PBEsol+D3(BJ) predicts that the (001) surface of BaCaSn (Pnma) (14.3 Å film) (remark: doubtful: it includes the strain energy of another functional's geometry) has a surface energy σ of 0.93 J/m². PET-MAD-S 1.6 (machine-learned potential) gives Mg substituting for In in Ca2Zn4InGa3 (P-4m2) (1 in 4) a substitution energy E<sub>sub</sub> of 0.10 eV.